Calculated properties

At the r²SCAN with HSE06 band edges level, interstitial Mo in InAl3As4 (space group P-43m) (an ordered alloy) (remark: a lower state may be missing; less sure for a partly filled d or f shell; a charge may not be stable; an unsure finite-size correction) shows a transition level ε(+2/+3) measured from the VBM of 0.04 eV and a transition level ε(+2/+3) measured down from the CBM of 2.11 eV.
According to G₀W₀@r²SCAN + r²SCAN+rVV10 relaxation energies, a substitutional K impurity at the Ga site (K_Ga) in GaSb-I (remark: an unsure finite-size correction; spin-orbit coupling matters here, and is left out; a charge may not be stable; not converged with the cell's size; not checked against measurements) has a transition level ε(-1/0) measured from the VBM of 0.48 eV and a transition level ε(-2/-1) measured from the VBM of 0.41 eV.
According to r2SCAN, a Ge–Hf defect pair (Ge_Al–Hf_Al) in alpha-Al₂O₃ (space group R3̄c, #167) (lowest-energy structure taken separately for each charge) (remark: not checked against measurements) has a transition level ε(-1/0) measured from the VBM of 5.92 eV, a pressure coefficient of the (0/-1) charge transition level with respect to the valence band edge of 22 meV/GPa and a pressure coefficient of the depth of the (0/-1) charge transition level below the conduction band edge of 27 meV/GPa.
At the HISS level, a Hf–F defect pair (Hf_Si–Fᵢ) in α-quartz SiO₂ (total spin moment of 1 μB in the 0 charge state and 0 μB in the -1 charge state, with a metastable structure in the -1 charge state) (remark: this method missed its lab check) shows a transition level ε(-1/0) measured from the VBM of 2.54 eV and a transition level ε(-1/0) measured down from the CBM of 6.44 eV.
At the HSE06 level, interstitial Al (Alᵢ) in Zn₇MgSe₈ (space group F4̄3m, #216) (ordered alloy) (remark: a lower state may be missing; the guest may have taken a host atom's site; the host's gap may be too narrow; this method missed its lab check) shows a transition level ε(+1/+3) measured from the VBM of 1.70 eV and a transition level ε(+1/+3) measured down from the CBM of 0.80 eV.
According to HSE06, a Fe–Mg defect pair (Fe_Ga–Mg_Ga) in beta-Ga₂O₃ (lowest-energy structure taken separately for each charge) (remark: not checked against measurements) has a transition level ε(0/+1) measured from the VBM of 0.64 eV, a pressure coefficient of the (+1/0) charge transition level with respect to the valence band edge of 17 meV/GPa and a pressure coefficient of the depth of the (+1/0) charge transition level below the conduction band edge of 29 meV/GPa.
According to HISS, a Mg-vacancy complex (Mg_C–V_C) in C (space group Fd3̄m, #227) (M_tot = 2 μ_B at q = -2, M_tot = 1 μ_B at q = -3) (remark: an unsure charge correction; this method missed its lab check) has a transition level ε(-3/-2) measured from the VBM of 4.55 eV and a transition level ε(-3/-2) measured down from the CBM of 1.46 eV.
According to dielectric-dependent range-separated hybrid r²SCAN, Mn adatom on free-standing monolayer 2H-WS₂ (remark: such values missed their lab check) has a transition level ε(+1/+2) measured from the VBM of -0.25 eV, a transition level ε(+1/+2) measured down from the CBM of 3.18 eV, an ε(+2/+1) − E_vac of -6.68 eV, a transition level ε(0/+1) measured from the VBM of 2.15 eV, a transition level ε(0/+1) measured down from the CBM of 0.78 eV and an ε(+1/0) − E_vac of -4.29 eV.
At the r2SCAN level, a La–vacancy defect pair (La_Zr–V_O) in ZrHfO₄ (space group Pc, #7) (O site, 1 Hf + 2 Zr neighbours at a mean 2.11 Å, net moment 1 μB at charge -2 and 0 μB at charge -3) (remark: one charge is never the lowest (negative U); this method missed its lab check) shows a transition level ε(-3/-2) measured from the VBM of 4.39 eV and a transition level ε(-3/-2) measured down from the CBM of 0.08 eV.
At the HISS level, a substitutional Sn impurity at the Mg site (Sn_Mg) in B1 MgO (M_tot = 1 μ_B at q = +1, M_tot = 0 μ_B at q = 0) (remark: one charge is never the lowest (negative U); this method missed its lab check) shows a transition level ε(0/+1) measured from the VBM of 5.09 eV and a transition level ε(0/+1) measured down from the CBM of 2.72 eV.
According to r²SCAN with HSE06 band edges, Rh on Y's site in rhombohedral YOF (space group R-3m) (remark: less sure for a partly filled d or f shell; the host's gap may be too narrow) has a transition level ε(+1/+2) measured from the VBM of 1.75 eV, a transition level ε(+1/+2) measured down from the CBM of 4.89 eV, a transition level ε(0/+1) measured from the VBM of 2.25 eV, a transition level ε(0/+1) measured down from the CBM of 4.38 eV, a transition level ε(-1/0) measured from the VBM of 2.92 eV and a transition level ε(-1/0) measured down from the CBM of 3.72 eV.
According to HSE06, Mg on Si's site in 3C-SiC (space group F-43m) (net spin 1 μB at charge -1 and 0 μB at charge -2) has a transition level ε(-2/-1) measured from the VBM of 1.26 eV and a transition level ε(-2/-1) measured down from the CBM of 0.97 eV.
At the r²SCAN with HSE06 band edges level, a substitutional Bi impurity at the Mg site (Bi_Mg) in Al₂MgO₄ spinel (remark: spin-orbit coupling matters here, and is left out; an unsure finite-size correction; the carriers may be the host's own; a charge may not be stable; the host's gap may be too narrow) shows a transition level ε(+2/+3) measured from the VBM of 0.68 eV and a transition level ε(+2/+3) measured down from the CBM of 6.50 eV.
According to r2SCAN, Zr_i in amorphous HfO₂ (averaged over the lowest-energy site in each cell) (remark: not checked against measurements; a learned potential made the glass; charge or spin leaves the guest in some cells) has a transition level ε(+3/+4) measured from the VBM of 3.20 eV and a transition level ε(0/+1) measured from the VBM of 3.87 eV.
At the r²SCAN+rVV10+SOC level, Si on Se's site in free-standing monolayer 1T-SnSe2 (remark: the same atoms are lower as another defect; such values missed their lab check) shows a transition level ε(+1/+2) measured from the VBM of 0.20 eV, a transition level ε(+1/+2) measured down from the CBM of 0.88 eV and an ε(+2/+1) − E_vac of -6.09 eV.
At the DD-RSH-CAM + a hydrogenic model with r²SCAN's band mass level, a substitutional Na impurity at the Bi site (Na_Bi) in rhombohedral Bi₂Te₃ (space group R3̄m, #166) (remark: spin-orbit coupling matters here, and is left out; this method missed its lab check) shows a transition level ε(-1/0) measured from the VBM of 0.00 eV, a transition level ε(-1/0) measured down from the CBM of 0.70 eV, a transition level ε(-2/-1) measured from the VBM of 0.00 eV and a transition level ε(-2/-1) measured down from the CBM of 0.70 eV.
At the HISS level, interstitial Mo in zinc-blende GaAs (space group F-43m) (net spin 2 μB at charge +2 and 1 μB at charge +1) (remark: this method missed its lab check) shows a transition level ε(+1/+2) measured from the VBM of 0.54 eV and a transition level ε(+1/+2) measured down from the CBM of 1.17 eV.
At the r2SCAN level, a F–Y defect pair (F_O–Y_Hf) in o-HfO₂ (space group Pca2₁, #29) (lowest-energy structure taken separately for each charge) (remark: one charge would lose its carrier to a band; not checked against measurements) shows a transition level ε(0/+1) measured from the VBM of -0.14 eV, a pressure coefficient of the (+1/0) charge transition level with respect to the valence band edge of -4 meV/GPa and a pressure coefficient of the depth of the (+1/0) charge transition level below the conduction band edge of 15 meV/GPa.
According to DD-RSH-CAM, a substitutional Nb impurity at the Zr site (Nb_Zr) in ZrO₂ (space group Pca2₁, #29) (remark: less sure for a partly filled d or f shell; an unsure finite-size correction; the carriers may be the host's own; a charge may not be stable; this method missed its lab check) has a transition level ε(-5/-4) measured from the VBM of 6.07 eV and a transition level ε(-5/-4) measured down from the CBM of 0.41 eV.
At the r2SCAN level, an Y monovacancy (V_Y) in cubic Y₂O₃ (at the Y site with 6 O neighbors (average distance 2.28 Å), spin moment 1 μB in the -2 charge state and 0 μB in the -3 charge state) (remark: one charge is never the lowest (negative U); this method missed its lab check) shows a transition level ε(-3/-2) measured from the VBM of 0.88 eV and a transition level ε(-3/-2) measured down from the CBM of 3.79 eV.
At the G₀W₀@r²SCAN + r²SCAN relaxation energies level, a substitutional Br impurity at the N site (Br_N) in BN (space group F4̄3m, #216) (remark: the host's gap may be too narrow; not converged with the cell's size; not checked against measurements) shows a transition level ε(0/+1) measured from the VBM of 5.48 eV.
According to DD-r²SCAN, a N–Si defect pair (N_O–Si_Al) in rhombohedral AlLaO₃ (lowest-energy structure taken separately for each charge) (remark: not checked against measurements) has a transition level ε(+1/+4) measured from the VBM of 1.53 eV.
According to G₀W₀@r²SCAN + r²SCAN relaxation energies, interstitial As (Asᵢ) in hafnon (HfSiO₄) (remark: a lower state may be missing; an unsure finite-size correction; the host's gap may be too narrow; not converged with the cell's size; not checked against measurements) has a transition level ε(+3/+5) measured from the VBM of 2.17 eV and a transition level ε(+1/+3) measured from the VBM of 3.94 eV.
When CdS (P63mc) is measured, the defect level below the conduction band is 28 meV (for Li, donor, interstitial). At the DD-RSH-CAM + a hydrogenic model with r²SCAN's band mass level, interstitial Li in wurtzite CdS (space group P63mc) (remark: a lower state may be missing; this method missed its lab check) shows a transition level ε(0/+1) measured from the VBM of 2.78 eV and a transition level ε(0/+1) measured down from the CBM of 0.03 eV.
According to G₀W₀@r²SCAN + r²SCAN relaxation energies, K on Ga's site in luzonite Ga3AlAs4 (space group P-43m) (an ordered alloy) (remark: not converged with the cell's size; not checked against measurements) has a transition level ε(-2/-1) measured from the VBM of 0.97 eV.
According to r²SCAN+rVV10 with HSE06 band edges, interstitial Fe (Feᵢ) in 2H-MoSe₂ (remark: a lower state may be missing; less sure for a partly filled d or f shell; a charge may not be stable) has a transition level ε(+1/+2) measured from the VBM of 0.21 eV and a transition level ε(+1/+2) measured down from the CBM of 1.18 eV.
According to HSE06, a substitutional Rh impurity at the Ge site (Rh_Ge) in Ge₄Se₃S (space group P1̄, #2) (ordered alloy, Wyckoff position 2i with 1 S and 2 Se neighbors at an average distance of 2.53 Å) (remark: less sure for a partly filled d or f shell; a charge may not be stable) has a transition level ε(-3/-2) measured from the VBM of 1.25 eV and a transition level ε(-3/-2) measured down from the CBM of 0.21 eV.
According to r2SCAN, a La–N defect pair (La_Zr–N_O) in ZrSiO₄ (space group I4₁/amd, #141) (lowest-energy structure taken separately for each charge) (remark: the pair may not be bound; not checked against measurements) has a transition level ε(-2/-1) measured from the VBM of 2.12 eV, a pressure coefficient of the (-1/-2) charge transition level with respect to the valence band edge of 12 meV/GPa and a pressure coefficient of the depth of the (-1/-2) charge transition level below the conduction band edge of 16 meV/GPa.
At the r2SCAN level, a Ge–Pt defect pair (Ge_Si–Pt_Si) in c-Si (M_tot = 0 μ_B at q = 0, M_tot = 1 μ_B at q = -1) (remark: the spin is unsure; the pair isn't bound at some charges; this method missed its lab check) shows a transition level ε(-1/0) measured from the VBM of 0.73 eV and a transition level ε(-1/0) measured down from the CBM of 0.05 eV.
According to r²SCAN+rVV10, Ga on In's site beside a vacancy of Se in free-standing monolayer InSe (remark: such values missed their lab check) has a transition level ε(-1/0) measured from the VBM of 1.91 eV, a transition level ε(-1/0) measured down from the CBM of 0.16 eV, an ε(0/-1) − E_vac of -4.36 eV, a transition level ε(-2/-1) measured from the VBM of 2.63 eV, a transition level ε(-2/-1) measured down from the CBM of -0.55 eV and an ε(-1/-2) − E_vac of -3.64 eV.
At the r²SCAN+rVV10 with HSE06 band edges level, Bi on Se's site in wurtzite CdSe (space group P63mc) (remark: spin-orbit coupling matters here, and is left out; a charge may not be stable; this method missed its lab check) shows a transition level ε(+1/+3) measured from the VBM of 0.27 eV and a transition level ε(+1/+3) measured down from the CBM of 1.31 eV.
According to r²SCAN+rVV10, O on Te's site beside O on Te's site in the same plane in free-standing monolayer 2H-MoTe2 (remark: such values missed their lab check) has a transition level ε(0/+1) measured from the VBM of -0.26 eV, a transition level ε(0/+1) measured down from the CBM of 1.43 eV, an ε(+1/0) − E_vac of -5.34 eV, a transition level ε(-1/0) measured from the VBM of 1.25 eV, a transition level ε(-1/0) measured down from the CBM of -0.08 eV and an ε(0/-1) − E_vac of -3.83 eV.